Simulation summary

- HfZrO4 (P21), Ge on Hf's site, an ordered alloy: r2SCAN with HSE06 band edges (remark: such peaks were too low in GaN) PL peak position for radiative hole capture by the -2 charge state 2.33 eV